First-principles data

compound & symmetry & system & method & result \\
\hline
2H-SnS2 & P-3m1 & sheet, 2 layers & r2SCAN+D3(BJ) & average nearest-neighbor distance ⟨d$_{NN}$⟩ 2.569 Å; thickness d from the bottommost to the topmost atom 8.890 Å; mean spacing of neighbouring layers 5.962 Å \\
AlB$_{3}$P$_{4}$ & - & nanosheet & DFT (PBEsol) & average nearest-neighbor distance ⟨d$_{NN}$⟩ 1.914 Å; thickness d from the bottommost to the topmost atom 0.000 Å; a 6.784 Å; mean nearest-neighbour (NN) distance of boron for a coordination number of 3 1.897 Å; mean nearest-neighbour (NN) distance of aluminum for a coordination number of 3 2.158 Å \\
In$_{2}$AlP$_{2}$Sb(010) & Imm2 & d$_{slab}$ = 8.5 Å & DFT (PBEsol) & average nearest-neighbor distance ⟨d$_{NN}$⟩ 2.514 Å; geometric slab thickness excluding atomic radii 6.976 Å; shortest interatomic distance d$_{min}$ 2.404 Å \\
NaAg2SbS4 & I-42m & (100) surface, 9.1 Å film & DFT (LDA) & average nearest-neighbor distance ⟨d$_{NN}$⟩ 2.398 Å; geometric slab thickness excluding atomic radii 8.913 Å; shortest interatomic distance d$_{min}$ 2.329 Å \\
Ta2CS & R-3m & (11-20) surface, 4.9 Å film & DFT (PBEsol) & average nearest-neighbor distance ⟨d$_{NN}$⟩ 2.223 Å; geometric slab thickness excluding atomic radii 3.539 Å; shortest interatomic distance d$_{min}$ 2.068 Å \\
PdNiSi$_{2}$(100) & Pmn2$_{1}$ & d$_{slab}$ = 10.2 Å & DFT (PBE) & average nearest-neighbor distance ⟨d$_{NN}$⟩ 2.319 Å; geometric slab thickness excluding atomic radii 8.430 Å; shortest interatomic distance d$_{min}$ 2.222 Å \\
NbVO$_{5}$(010) & Cm & d$_{slab}$ = 5.6 Å & DFT (PBEsol) & average nearest-neighbor distance ⟨d$_{NN}$⟩ 1.732 Å; geometric slab thickness excluding atomic radii 4.975 Å; shortest interatomic distance d$_{min}$ 1.594 Å \\
hexagonal gallium telluride & P6$_{3}$/mmc & nanosheet, layer count 3 & r2SCAN+D3(BJ) & average nearest-neighbor distance ⟨d$_{NN}$⟩ 2.545 Å; thickness d from the bottommost to the topmost atom 22.01 Å; mean spacing of neighbouring layers 8.530 Å \\
MgCdZn2S4 & R3m & (11-20) surface, 3.9 Å film & DFT (PBEsol) & average nearest-neighbor distance ⟨d$_{NN}$⟩ 2.285 Å; geometric slab thickness excluding atomic radii 2.636 Å; shortest interatomic distance d$_{min}$ 2.243 Å \\
titanium dioxide(001) & Pnma & d$_{slab}$ = 13.5 Å & DFT (PBEsol) & average nearest-neighbor distance ⟨d$_{NN}$⟩ 1.834 Å; geometric slab thickness excluding atomic radii 12.26 Å; shortest interatomic distance d$_{min}$ 1.776 Å \\
Ti$_{6}$CN$_{5}$(100) & C2/m & d$_{slab}$ = 4.5 Å & DFT (PBE) & average nearest-neighbor distance ⟨d$_{NN}$⟩ 2.067 Å; geometric slab thickness excluding atomic radii 2.962 Å; shortest interatomic distance d$_{min}$ 2.019 Å \\
ordered ZrSe$_{1.5}$S$_{1.5}$ & Pm & nanosheet, layer count 2 & PBE+D3(BJ) & average nearest-neighbor distance ⟨d$_{NN}$⟩ 2.420 Å; thickness d from the bottommost to the topmost atom 15.31 Å; mean spacing of neighbouring layers 9.040 Å \\